r2SCAN+U gives Mg2MnWO6 (space group R3) a phonon free energy Fph(50 K) of 70 meV/atom, a phonon free energy Fph(100 K) of 69 meV/atom, a phonon free energy Fph(200 K) of 61 meV/atom, a phonon free energy Fph(298 K) of 47 meV/atom, a phonon free energy Fph(600 K) of -33 meV/atom and a phonon free energy Fph(1000 K) of -194 meV/atom. r²SCAN gives PdGeS (space group Pca21) a phonon free energy Fph(50 K) of 39 meV/atom, a phonon free energy Fph(100 K) of 37 meV/atom, a phonon free energy Fph(200 K) of 23 meV/atom, a phonon free energy Fph(298 K) of -1 meV/atom, a phonon free energy Fph(600 K) of -115 meV/atom and a phonon free energy Fph(1000 K) of -327 meV/atom. r²SCAN predicts that Ti4C3N (space group R-3m) has a phonon free energy Fph(50 K) of 82 meV/atom, a phonon free energy Fph(100 K) of 81 meV/atom, a phonon free energy Fph(200 K) of 77 meV/atom, a phonon free energy Fph(298 K) of 67 meV/atom, a phonon free energy Fph(600 K) of 2 meV/atom and a phonon free energy Fph(1000 K) of -137 meV/atom. r2SCAN+U predicts that ZnCo3F8 (space group C222) has a phonon free energy Fph(50 K) of 49 meV/atom, a phonon free energy Fph(100 K) of 47 meV/atom, a phonon free energy Fph(200 K) of 35 meV/atom, a phonon free energy Fph(298 K) of 14 meV/atom, a phonon free energy Fph(600 K) of -89 meV/atom and a phonon free energy Fph(1000 K) of -284 meV/atom. r2SCAN+rVV10 predicts that PtH2Cl6 (space group C2/c) has a phonon free energy Fph(50 K) of 70 meV/atom, a phonon free energy Fph(100 K) of 65 meV/atom, a phonon free energy Fph(200 K) of 46 meV/atom, a phonon free energy Fph(298 K) of 18 meV/atom, a phonon free energy Fph(600 K) of -107 meV/atom and a phonon free energy Fph(1000 K) of -328 meV/atom. r²SCAN predicts that ZnAu2F8 (space group P21/c) has a phonon free energy Fph(50 K) of 50 meV/atom, a phonon free energy Fph(100 K) of 47 meV/atom, a phonon free energy Fph(200 K) of 31 meV/atom, a phonon free energy Fph(298 K) of 7 meV/atom, a phonon free energy Fph(600 K) of -107 meV/atom and a phonon free energy Fph(1000 K) of -314 meV/atom. r2SCAN+U predicts that AgCoInF6 (space group P-31c) has a phonon free energy Fph(50 K) of 44 meV/atom, a phonon free energy Fph(100 K) of 40 meV/atom, a phonon free energy Fph(200 K) of 24 meV/atom, a phonon free energy Fph(298 K) of -2 meV/atom, a phonon free energy Fph(600 K) of -120 meV/atom and a phonon free energy Fph(1000 K) of -335 meV/atom. r2SCAN+rVV10 predicts that SnGeTe3 (space group P-31m) has a phonon free energy Fph(50 K) of 19 meV/atom, a phonon free energy Fph(100 K) of 11 meV/atom, a phonon free energy Fph(200 K) of -20 meV/atom, a phonon free energy Fph(298 K) of -62 meV/atom, a phonon free energy Fph(600 K) of -234 meV/atom and a phonon free energy Fph(1000 K) of -523 meV/atom. r²SCAN predicts that MnFe2Sn3 (space group Cmmm) has a phonon free energy Fph(50 K) of 29 meV/atom, a phonon free energy Fph(100 K) of 25 meV/atom, a phonon free energy Fph(200 K) of 5 meV/atom, a phonon free energy Fph(298 K) of -26 meV/atom, a phonon free energy Fph(600 K) of -164 meV/atom and a phonon free energy Fph(1000 K) of -406 meV/atom. r²SCAN predicts that Mn3Pd20P6 (space group Fm-3m) has a phonon free energy Fph(50 K) of 30 meV/atom, a phonon free energy Fph(100 K) of 25 meV/atom, a phonon free energy Fph(200 K) of 3 meV/atom, a phonon free energy Fph(298 K) of -29 meV/atom, a phonon free energy Fph(600 K) of -171 meV/atom and a phonon free energy Fph(1000 K) of -418 meV/atom. r²SCAN gives K5Pr4Si4O16F (space group I-4) a phonon free energy Fph(50 K) of 69 meV/atom, a phonon free energy Fph(100 K) of 67 meV/atom, a phonon free energy Fph(200 K) of 57 meV/atom, a phonon free energy Fph(298 K) of 39 meV/atom, a phonon free energy Fph(600 K) of -52 meV/atom and a phonon free energy Fph(1000 K) of -227 meV/atom. r²SCAN gives La3InO6 (space group Cmc21) a phonon free energy Fph(50 K) of 50 meV/atom, a phonon free energy Fph(100 K) of 48 meV/atom, a phonon free energy Fph(200 K) of 35 meV/atom, a phonon free energy Fph(298 K) of 13 meV/atom, a phonon free energy Fph(600 K) of -92 meV/atom and a phonon free energy Fph(1000 K) of -290 meV/atom. r2SCAN+U gives Fe3TiSn2(PO4)6 (space group R3) a phonon free energy Fph(50 K) of 87 meV/atom, a phonon free energy Fph(100 K) of 85 meV/atom, a phonon free energy Fph(200 K) of 76 meV/atom, a phonon free energy Fph(298 K) of 60 meV/atom, a phonon free energy Fph(600 K) of -19 meV/atom and a phonon free energy Fph(1000 K) of -177 meV/atom. r²SCAN gives NdCoSi3 (space group I4mm) a phonon free energy Fph(50 K) of 43 meV/atom, a phonon free energy Fph(100 K) of 41 meV/atom, a phonon free energy Fph(200 K) of 29 meV/atom, a phonon free energy Fph(298 K) of 6 meV/atom, a phonon free energy Fph(600 K) of -103 meV/atom and a phonon free energy Fph(1000 K) of -307 meV/atom. r²SCAN predicts that NaErO2 (space group C2/c) has a phonon free energy Fph(50 K) of 53 meV/atom, a phonon free energy Fph(100 K) of 51 meV/atom, a phonon free energy Fph(200 K) of 40 meV/atom, a phonon free energy Fph(298 K) of 20 meV/atom, a phonon free energy Fph(600 K) of -78 meV/atom and a phonon free energy Fph(1000 K) of -266 meV/atom. r²SCAN gives HfTi3N4 (space group Pm-3m) a phonon free energy Fph(50 K) of 68 meV/atom, a phonon free energy Fph(100 K) of 67 meV/atom, a phonon free energy Fph(200 K) of 59 meV/atom, a phonon free energy Fph(298 K) of 44 meV/atom, a phonon free energy Fph(600 K) of -37 meV/atom and a phonon free energy Fph(1000 K) of -200 meV/atom. r2SCAN+rVV10 predicts that hafnium trisulfide (space group P21/m) has a phonon free energy Fph(50 K) of 43 meV/atom, a phonon free energy Fph(100 K) of 40 meV/atom, a phonon free energy Fph(200 K) of 25 meV/atom, a phonon free energy Fph(298 K) of 1 meV/atom, a phonon free energy Fph(600 K) of -113 meV/atom and a phonon free energy Fph(1000 K) of -324 meV/atom. r²SCAN gives ZrPtAl (space group P-62m) a phonon free energy Fph(50 K) of 32 meV/atom, a phonon free energy Fph(100 K) of 29 meV/atom, a phonon free energy Fph(200 K) of 10 meV/atom, a phonon free energy Fph(298 K) of -19 meV/atom, a phonon free energy Fph(600 K) of -151 meV/atom and a phonon free energy Fph(1000 K) of -386 meV/atom. r2SCAN+rVV10 gives B1 barium selenide a phonon free energy Fph(50 K) of 17 meV/atom, a phonon free energy Fph(100 K) of 10 meV/atom, a phonon free energy Fph(200 K) of -20 meV/atom, a phonon free energy Fph(298 K) of -61 meV/atom, a phonon free energy Fph(600 K) of -232 meV/atom and a phonon free energy Fph(1000 K) of -520 meV/atom. r2SCAN+rVV10 predicts that Ba2SeF2 (space group I4/mmm) has a phonon free energy Fph(50 K) of 28 meV/atom, a phonon free energy Fph(100 K) of 23 meV/atom, a phonon free energy Fph(200 K) of 1 meV/atom, a phonon free energy Fph(298 K) of -31 meV/atom, a phonon free energy Fph(600 K) of -175 meV/atom and a phonon free energy Fph(1000 K) of -425 meV/atom. r²SCAN gives PrCuAl3 (space group I4mm) a phonon free energy Fph(50 K) of 38 meV/atom, a phonon free energy Fph(100 K) of 36 meV/atom, a phonon free energy Fph(200 K) of 21 meV/atom, a phonon free energy Fph(298 K) of -4 meV/atom, a phonon free energy Fph(600 K) of -123 meV/atom and a phonon free energy Fph(1000 K) of -339 meV/atom. r2SCAN+rVV10 predicts that Ag2Ga2Te3Se (space group C2) has a phonon free energy Fph(50 K) of 21 meV/atom, a phonon free energy Fph(100 K) of 13 meV/atom, a phonon free energy Fph(200 K) of -15 meV/atom, a phonon free energy Fph(298 K) of -55 meV/atom, a phonon free energy Fph(600 K) of -221 meV/atom and a phonon free energy Fph(1000 K) of -502 meV/atom. r²SCAN predicts that CaBe2N2 (space group I4/mcm) has a phonon free energy Fph(50 K) of 99 meV/atom, a phonon free energy Fph(100 K) of 98 meV/atom, a phonon free energy Fph(200 K) of 93 meV/atom, a phonon free energy Fph(298 K) of 82 meV/atom, a phonon free energy Fph(600 K) of 19 meV/atom and a phonon free energy Fph(1000 K) of -115 meV/atom. r2SCAN+rVV10 predicts that Al2SeS2 (space group I41md) has a phonon free energy Fph(50 K) of 49 meV/atom, a phonon free energy Fph(100 K) of 46 meV/atom, a phonon free energy Fph(200 K) of 31 meV/atom, a phonon free energy Fph(298 K) of 8 meV/atom, a phonon free energy Fph(600 K) of -102 meV/atom and a phonon free energy Fph(1000 K) of -305 meV/atom. r2SCAN+U gives La2Co2O5 (space group Pnma) a phonon free energy Fph(50 K) of 51 meV/atom, a phonon free energy Fph(100 K) of 48 meV/atom, a phonon free energy Fph(200 K) of 35 meV/atom, a phonon free energy Fph(298 K) of 13 meV/atom, a phonon free energy Fph(600 K) of -93 meV/atom and a phonon free energy Fph(1000 K) of -290 meV/atom. r²SCAN gives elpasolite-type Rb2NaAlF6 a phonon free energy Fph(50 K) of 48 meV/atom, a phonon free energy Fph(100 K) of 45 meV/atom, a phonon free energy Fph(200 K) of 32 meV/atom, a phonon free energy Fph(298 K) of 9 meV/atom, a phonon free energy Fph(600 K) of -101 meV/atom and a phonon free energy Fph(1000 K) of -304 meV/atom. r²SCAN predicts that quartz-type boron arsenate (space group P3121) has a phonon free energy Fph(50 K) of 102 meV/atom, a phonon free energy Fph(100 K) of 101 meV/atom, a phonon free energy Fph(200 K) of 96 meV/atom, a phonon free energy Fph(298 K) of 85 meV/atom, a phonon free energy Fph(600 K) of 22 meV/atom and a phonon free energy Fph(1000 K) of -110 meV/atom. r2SCAN+U predicts that Sr3CoScO6 (space group R-3c) has a phonon free energy Fph(50 K) of 60 meV/atom, a phonon free energy Fph(100 K) of 59 meV/atom, a phonon free energy Fph(200 K) of 50 meV/atom, a phonon free energy Fph(298 K) of 33 meV/atom, a phonon free energy Fph(600 K) of -56 meV/atom and a phonon free energy Fph(1000 K) of -231 meV/atom. r²SCAN predicts that Co21Sn2B6 (space group Fm-3m) has a phonon free energy Fph(50 K) of 49 meV/atom, a phonon free energy Fph(100 K) of 47 meV/atom, a phonon free energy Fph(200 K) of 35 meV/atom, a phonon free energy Fph(298 K) of 14 meV/atom, a phonon free energy Fph(600 K) of -90 meV/atom and a phonon free energy Fph(1000 K) of -285 meV/atom. r²SCAN gives K2VO2(PO4) (space group P21/c) a phonon free energy Fph(50 K) of 75 meV/atom, a phonon free energy Fph(100 K) of 73 meV/atom, a phonon free energy Fph(200 K) of 60 meV/atom, a phonon free energy Fph(298 K) of 40 meV/atom, a phonon free energy Fph(600 K) of -56 meV/atom and a phonon free energy Fph(1000 K) of -236 meV/atom. r²SCAN predicts that mu-Ta7Fe6 has a phonon free energy Fph(50 K) of 32 meV/atom, a phonon free energy Fph(100 K) of 29 meV/atom, a phonon free energy Fph(200 K) of 12 meV/atom, a phonon free energy Fph(298 K) of -17 meV/atom, a phonon free energy Fph(600 K) of -146 meV/atom and a phonon free energy Fph(1000 K) of -377 meV/atom. r²SCAN gives barium copper sulfur fluoride (space group P4/nmm) a phonon free energy Fph(50 K) of 29 meV/atom, a phonon free energy Fph(100 K) of 24 meV/atom, a phonon free energy Fph(200 K) of 2 meV/atom, a phonon free energy Fph(298 K) of -30 meV/atom, a phonon free energy Fph(600 K) of -173 meV/atom and a phonon free energy Fph(1000 K) of -422 meV/atom.